MgTa2C in P-3m1 by r2SCAN => shear modulus 91 GPa, Young's modulus 225 GPa
InS in Cm by PBEsol => shear modulus 14 GPa, Young's modulus 34 GPa